Simulation summary

formula  symmetry  case  functional  result
1T-TaS2  P-3m1  2D form, thickness of 4 layers  rev-vdW-DF2  cleavage energy 0.44 J/m2
tetragonal MgMnTe2  P-4m2  Fe replacing Mn, 1 in every 8 substituted  DFT (PBE)  lattice constant a 4.507 Å; lattice constant c 6.389 Å; mean distance from the doped site to its 4 nearest neighbours 2.658 Å; change in volume per atom -0.629 %